{"compound": "LiBPO4F", "space_group": "Cc", "method": "evGW0", "calculated bandgap [eV]": 10.96}
{"compound": "MnFePt₂", "space_group": "P4/mmm, #123", "method": "r²SCAN+rVV10", "calculated bandgap [eV]": 0.00}